First-principles data

Within r²SCAN hyperfine tensors, NV⁻ in diamond (ε = (−1.8, −1.8, −1.8)%, [¹³C] = 3.55%) is found to have an average number of nuclear-spin memories per center of 1.36.
the NV⁻ defect in 3C-SiC with germanium as the cap atom and an isotopic composition of 1.3% carbon-13 and 3.3% silicon-29 was studied in PBE (216 sites) and PyCCE, where its average number of nuclear-spin memories per center equals 0.544, its T2* (Ramsey) equals 0.754 µs and its Hahn-echo coherence time T_2 equals 1.64 ms.